Computed values

* single Cl adatom on bare rutile TiO2(110): transition-state theory on r²SCAN+rVV10 (remark: this method missed its lab check on barriers; the search for paths was incomplete; may depend on the cell and k-mesh; depends on the slab's thickness) rate per path of hopping in the second easiest direction (25 °C) 0.0012 s⁻¹, rate per path of hopping in the second easiest direction (100 °C) 1.5 s⁻¹, rate per path of hopping in the second easiest direction (250 °C) 4800 s⁻¹, rate per path of hopping in the second easiest direction (400 °C) 420000 s⁻¹
* single Au atom adsorbed on clean GaAs(110): transition-state theory on rev-vdW-DF2 with r²SCAN+rVV10's prefactor (remark: the same calculation in r2SCAN+rVV10 missed its lab check on barriers) rate per path of hopping in the second easiest direction (25 °C) 0.00035 s⁻¹, rate per path of hopping in the second easiest direction (100 °C) 0.48 s⁻¹, rate per path of hopping in the second easiest direction (250 °C) 1800 s⁻¹, rate per path of hopping in the second easiest direction (400 °C) 170000 s⁻¹